First-principles data

Q: What does DFT (r2SCAN) give for a neutral I vacancy (site 2 of 3) in Na₄AgI₅ in R3̄m, No. 166 (30-atom cell, from the pure elements)?
A: The energy of formation is 3.99 eV.

Task: estimate the DFT (PBEsol) result for a neutral Mg vacancy (site 2 of 2) in Mg₂IrInO₆ in R3, No. 146 (40-atom cell, from the pure elements) (remark: not the ground state).
Answer: energy of formation 5.88 eV

Task: estimate the WC result for a neutral P vacancy (site 2 of 6) in In3GaAl2P6 in Pm (24-atom cell, from the pure elements) (remark: doubtful: it includes the strain energy of another functional's geometry).
Answer: energy of formation 2.70 eV

Task: estimate the hybrid DFT (HSE06) result for a neutral Sr-on-Na antisite defect in NaSr₂RuO₆ in P2₁/c, No. 14 (40-atom cell, from the pure elements) (remark: doubtful: it includes the strain energy of another functional's geometry).
Answer: energy of formation -3.14 eV